{"compound": "formation of [Co(CH3O3S)(H2O)5]⁺ from [Co(H2O)6]²⁺ and CH3O3S⁻ with release of H2O in aqueous solution", "system": "ligand, in any protonation state: methanesulfonate", "method": "r2SCAN-D4/SMD//B3LYP-D4 with 12 explicit outer waters", "remark": "the same calculation in ωB97M-V/SMD missed its lab check; the method's mean absolute error on like measurements is 1.9 log units", "log10 of the binding constant at 25 °C": 3.0}
{"compound": "dissociative attachment of a free electron to CuH2 (gas phase, products CuH⁻ and H)", "method": "r2SCAN-D4//ωB97X-D3(BJ)", "remark": "not checked against measurements; the double hybrid and the other functionals disagree", "thermochemical threshold energy at 0 K [eV]": 1.03}
{"compound": "monoclinic ZrO2", "space_group": "P21/c", "system": "Hg on Zr's site, net spin 1 μB at charge -3 and 0 μB at charge -4", "method": "HISS", "remark": "one charge is never the lowest (negative U); it has rearranged away from the named sites; the host also self-traps holes; such barriers missed their lab check, and real ones can be far lower", "Marcus capture barrier (hole capture at charge -4) [eV]": 1.35}
{"compound": "the reaction cyclo[CCCH2CH2CCHCH2CH2]* + O* → cyclo[CCCH2CH2CHCCH2CH]* + OH* on Ir(211)", "method": "rev-vdW-DF2", "remark": "not checked against measurements", "reaction energy (each species adsorbed separately) [eV]": 0.02}
{"compound": "amorphous phase of In-Ga-Zn-O with 1:3:6 cation stoichiometry", "system": "Ga atom (bonded to 5 O at 1.83 to 2.05 Å), defect-free, melt-quenched sample 4", "method": "LAK on r2SCAN geometries", "remark": "such values missed their lab check; a learned potential made the glass; the sign means little, as η is near 1", "quadrupole coupling C_Q of ⁷¹Ga [MHz]": -16.5}
{"compound": "clean Cu(111)", "system": "surface Cu atom (bonded to 9 Cu, and to O of the adsorbate; 0.1 Å above the adsorbate-free surface's top heavy atom) beside intact adsorbed H2O, θ = 1.14 nm⁻²", "method": "r2SCAN ΔSCF on r2SCAN+rVV10 geometries", "core-level Cu 2p3/2 binding energy (from the Fermi level, calibrated to one measured line) [eV]": 932.42, "core-level Cu 2p3/2 binding-energy shift (relative to the substrate's own line) [eV]": -0.38, "initial-state part of the Cu 2p3/2 shift (relative to the substrate's own line) [eV]": -0.40, "final-state (screening) part of the Cu 2p3/2 shift (relative to the substrate's own line) [eV]": 0.02}
{"compound": "CH3C(CH3)OH* → CH3C(CH3)O* + H* on Mo(110)", "method": "rev-vdW-DF2", "remark": "not checked against measurements", "reaction energy (each species adsorbed separately) [eV]": -1.36}
{"compound": "a-SiO2 surface terminated by 4.1 Si-CH3 nm⁻²", "system": "reaction MoOCl4 → MoOCl3* + Cl* (opening one of the surface's Si-O bonds), A = 1.45 nm², P = 10 Pa", "method": "transition-state theory on HSE06-D3(BJ)//r2SCAN+rVV10", "remark": "r2SCAN+rVV10 missed its lab check on sticking probabilities; a higher saddle may lie on the way; may include the release of crowding strain; one patch of a glass that a learned potential made; the product can fall back, so it assumes a further step that takes 1 s; the slab may have a lower form; with estimated vibrations", "log10 of the net rate per site in s⁻¹, ignoring competing reactions (150 °C)": -16.8, "log10 of the net rate per site in s⁻¹, ignoring competing reactions (250 °C)": -16.1, "log10 of the net rate per site in s⁻¹, ignoring competing reactions (350 °C)": -15.6, "log10 of the net rate per site in s⁻¹, ignoring competing reactions (450 °C)": -15.3}
{"compound": "hexagonal Al0.75Sc0.25N (layered, basal planes fixed flat) with 18.8% Mg cation-site occupancy and a compensating N-site vacancy fraction of 6.25%", "system": "fully relaxed, single Al27Sc12Mg9N45 SQS", "method": "r2SCAN+rVV10", "remark": "not checked against measurements", "lattice constant a [Å]": 3.451, "lattice constant c [Å]": 4.292}
{"compound": "wurtzite AlN with In on 25% of the cation sites, with the dopants confined to every second basal plane", "system": "stress-free, Al36In12N48 cell", "method": "r²SCAN", "longitudinal sound speed along c at open circuit [km/s]": 9.09}
{"compound": "polar orthorhombic HfO2 (space group 29) with cation-site Nd at 6.25% and compensating O vacancies on 1.56% of the O sublattice", "system": "(001) film, +2% epitaxial strain, one Hf30Nd2O63 SQS supercell", "method": "LDA", "remark": "not checked against measurements", "mean static permittivity (at fixed strain)": 23.7, "static permittivity normal to the film (at fixed strain)": 23.8, "mean optical permittivity": 5.11, "static permittivity along the long axis a (at fixed strain)": 20.8, "static permittivity along b (at fixed strain)": 26.5, "static permittivity along the polar axis c (at fixed strain)": 23.8}
{"compound": "GaEt3 adsorbed on hydroxylated rutile SnO2(110), with 4.7 terminal OH and 4.7 bridging OH per nm²", "system": "non-dissociative adsorption, θ = 0.78 nm⁻²", "method": "HSE06-D3//r2SCAN+rVV10", "remark": "not checked against measurements; the gap nearly closes, so it's sensitive to the cell and method; depends on the slab's thickness; at best metastable, as a reacted form is lower in r2SCAN+rVV10", "adsorption energy (negative if bound) [eV]": -1.08}
{"compound": "bare Si(100) in the p(2×2) buckled-dimer reconstruction", "system": "C atom (bonded to O and 2 C, and to Si of the surface) of intact adsorbed acetylacetone (enol), θ = 0.85 nm⁻²", "method": "r2SCAN on r2SCAN+rVV10 geometries", "remark": "at best metastable, as a reacted form is lower", "Bader charge of C (ground state) [e]": -0.10, "Bader charge of C (with the core hole, counting its charge) [e]": -0.86, "adsorbate's gain of Bader electrons with the core hole (which overstates the charge transfer)": 0.36}
{"compound": "ring-to-chain isomerization of adsorbed C6 on Al-terminated Al3Ta(110)", "system": "chain-C6: a chain of bare carbon atoms, ring-C6: a ring of bare carbon atoms", "method": "RPBE//rev-vdW-DF2", "remark": "the surface itself rearranges", "activation barrier from the adsorbed reactant [eV]": 0.56}
{"compound": "tetragonal Hf0.5Zr0.5O2 in P42/nmc with non-compensating O vacancies at 4.69% of the O sites", "system": "fully relaxed, single Hf16Zr16O61 SQS", "method": "r2SCAN+rVV10", "mean Born effective charge of Hf [e]": 5.43, "mean Born effective charge of Zr [e]": 4.99, "mean Born effective charge of O [e]": -2.73}
{"compound": "first intermediate in the aqueous cleavage of the Si-Ge bond of Si(GeH3)(OH)2-GeH3 (a cluster model of SiGe) by HF with acetic acid", "system": "3 further explicit waters, etchant at 1 mol/L, its parts already together, associative path; at this point: adduct", "method": "ωB97M-V/SMD//B3LYP-D4", "Si-Ge Wiberg bond order (bond to the leaving group)": 0.90, "intrinsic atomic orbital charge on the central Si [e]": 1.18, "intrinsic atomic orbital charge on the leaving Ge [e]": 0.15, "Si-F Wiberg bond order (new bond)": 0.33}
{"compound": "adlayer of MoCp on Mo/N-terminated β-Mo2N(001)", "system": "surface cell area 1.62 nm²", "method": "optB88-vdW//rev-vdW-DF2", "remark": "not checked against measurements", "mean formation energy per adsorbate (0.6 per nm², against Mo(s), CH4(g) and H2(g)) [eV]": 4.98, "mean formation energy per adsorbate (1.9 per nm², against Mo(s), CH4(g) and H2(g)) [eV]": 4.69, "mean formation energy per adsorbate (3.1 per nm², against Mo(s), CH4(g) and H2(g)) [eV]": 4.72, "mean formation energy per adsorbate (3.7 per nm², against Mo(s), CH4(g) and H2(g)) [eV]": 4.79, "mean formation energy per adsorbate (4.3 per nm², against Mo(s), CH4(g) and H2(g)) [eV]": 5.08, "mean formation energy per adsorbate (4.9 per nm², against Mo(s), CH4(g) and H2(g)) [eV]": 5.40}
{"compound": "vacancy on an O site in a stack of m-HfO2(010) with TiN(001) electrodes on both sides", "system": "distance to the outermost electrode plane 9.4 Å, interface 2, in HfO2 (monoclinic), coordination 4 Hf, sheet density 9.4×10¹³ cm⁻²", "method": "r²SCAN", "remark": "one site in one model; not checked against measurements", "formation energy at the electrode's Fermi level (against O2 molecules) [eV]": 6.81, "scavenging energy to move this site's O into the electrode (negative if favourable) (on an inner site of the electrode's N, which is pushed towards the interface or into it) [eV]": 6.90, "scavenging energy to move this site's O into the electrode (negative if favourable) (in a vacancy of N that the electrode already has) [eV]": 2.24, "energy to move this site's O to the nearer interface (negative if favourable) [eV]": 0.93}
{"compound": "polar orthorhombic (Pca21) ZrO2 with Mg on 3.12% of the cation sites and Nb on 6.25% of the cation sites", "system": "stress-free, one quasi-random Zr29Nb2MgO64 cell", "method": "GGA-PBEsol", "remark": "not checked against measurements", "Hill bulk modulus [GPa]": 199, "Hill shear modulus [GPa]": 100}
{"compound": "gaseous (3-aminopropyl)triethoxysilane (APTES)", "system": "N atom (bonded to 2 H and C), isolated gas-phase molecule", "method": "r2SCAN on r2SCAN+rVV10 geometries", "Bader charge of N (ground state) [e]": -1.17, "Bader charge of N (with the core hole, counting its charge) [e]": -1.21}
{"compound": "amorphous-phase MgSiO3", "system": "reaction Si-O + NH3 → Si-NH2 + H-O of one molecule with one Si-O bond, one typical bond, r = 1.63 Å, θ(Si–O–Si) = 125°, nearest neighbors of attacked Si: 4 O, of leaving O: 2 Si", "method": "r2SCAN+rVV10", "remark": "this method missed its lab check on reaction energies; a learned potential made the glass; other bonds change too; the search is unsure in glasses with a metal", "reaction energy (from the free gas and the empty glass, negative if favourable) [eV]": 1.68}
{"compound": "single gas-phase pair of neutral Ga and Tl atoms", "system": "lowest potential curve found, separated-atom asymptote set to zero", "method": "scalar-relativistic ωB97M-V", "remark": "not checked against measurements", "interaction energy (0.35 Å apart) [eV]": 8704.5, "interaction energy (0.4 Å apart) [eV]": 5985.3, "interaction energy (0.45 Å apart) [eV]": 4234.0, "interaction energy (0.5 Å apart) [eV]": 3032.3, "interaction energy (0.6 Å apart) [eV]": 1596.7, "interaction energy (0.7 Å apart) [eV]": 899.6}
{"compound": "benzene adsorbed on bare W(110)", "system": "non-dissociative adsorption, θ = 0.88 nm⁻²", "method": "vdW-DF2", "remark": "the same calculation in r2SCAN+rVV10 missed its lab check", "adsorption energy (negative if bound) [eV]": -0.73}
{"compound": "Ga dangling bond (backed by three N) with added H near the interface of SiO2 on GaN(1-100)", "system": "at a depth of 0.6 Å in the GaN from interface 1", "method": "HISS", "remark": "one site in one model; a lower structure may be missing; not checked against measurements", "binding energy (positive if bound) relative to a free H atom (charge 0 before and after) [eV]": 3.43, "binding energy (positive if bound) relative to a free H atom (Fermi level at the CBM of GaN) [eV]": 3.43}
{"compound": "amorphous Al2O3 bearing 7.2 OH groups per square nanometer", "system": "C atom (in CH3O3S; bonded to 3 H and S) of reacted MeSO3H (split into CH3O3S (on Al) and H (on O)), θ = 0.90 nm⁻²", "method": "PBEsol ΔSCF on r2SCAN+rVV10 geometries", "remark": "not checked against measurements; one small patch, and a learned potential made the glass; the surface is metastable, as it has a lower form; other products may be lower", "core-level C 1s binding-energy shift (relative to C bonded to 3 H and S in gaseous MeSO3H) [eV]": -0.79}
{"compound": "elementary step Rh(CO)* → Rh* + CO* on the Al/Rh-terminated RhAl(110) slab", "method": "optB88-vdW//rev-vdW-DF2", "remark": "the same calculation in rev-vdW-DF2 missed its lab check", "activation barrier from the adsorbed reactant [eV]": 0.46}
{"compound": "AlMe3 adsorbed on GaN(0001), with three F for every four top Ga atoms", "system": "non-dissociative adsorption, θ = 0.95 nm⁻²", "method": "rev-vdW-DF2//r2SCAN+rVV10", "remark": "not checked against measurements; the slab has an unscreened polarization field; at best metastable, as a reacted form is lower in r2SCAN+rVV10; a bond of the surface opens", "adsorption energy (against half a free Al2Me6 molecule) [eV]": -2.52}
{"compound": "single gas-phase pair of neutral Pb and Bi atoms", "system": "lowest-energy state found, separate α and β spatial orbitals", "method": "scalar-relativistic r2SCAN", "net number of unpaired spins (1.8 Å apart)": 1, "net number of unpaired spins (2 Å apart)": 1, "net number of unpaired spins (2.2 Å apart)": 1, "net number of unpaired spins (2.4 Å apart)": 1, "net number of unpaired spins (2.6 Å apart)": 1}
{"compound": "solid Ga(iPr-amd)2Cl", "system": "crystalline molecular solid, C2/c symmetry, primitive-cell Z = 2", "method": "PBE0-D4//rev-vdW-DF2", "remark": "the same calculation in rev-vdW-DF2 missed its lab check on differences between like compounds", "static sublimation energy (no vibrations) [kJ/mol]": 123.8, "sublimation enthalpy at 298 K (estimated as the static energy minus 2RT) [kJ/mol]": 118.9, "D4 dispersion part of the static sublimation energy [kJ/mol]": 136.2}
{"compound": "O_i point defect near the interface of a-Al2O3 on a-InGa3Zn2O8", "system": "distance to interface 2 = 2.9 Å, in a-Al2O3, CN(O) = 2 at q = +2, CN(Al) = 3 at q = -2", "method": "HSE06", "remark": "one site in one model", "net spin moment (charge state -1) [μB]": 1, "length of the O atom's shortest bond, to Al (charge state -1) [Å]": 1.916, "intrinsic atomic orbital (IAO) charge of the O atom (charge state -1) [e]": -0.57, "largest Hirshfeld spin of one atom, on O (charge state -1) [μB]": 0.64}
{"compound": "gas-phase dissociative ionization e⁻ + RhMeCl2 → RhCl2 + CH3⁺ + 2 e⁻", "method": "B2GP-PLYP-D3(BJ)//ωB97X-D3(BJ)", "remark": "not checked against measurements; a ground state's spin is unsure", "thermochemical threshold energy at 0 K [eV]": 11.79}
{"compound": "0.25 ML O(fcc)/Pt(111)-(2×2)", "system": "surface Pt atom (bonded to O and 9 Pt; 1.1 Å below the surface's top heavy atom; one of 12 alike)", "method": "RPBE ΔSCF on r2SCAN+rVV10 geometries", "core-level Pt 4f7/2 binding energy (from the Fermi level, calibrated to one measured line) [eV]": 71.37, "core-level Pt 4f7/2 binding-energy shift (relative to the substrate's own line) [eV]": 0.30}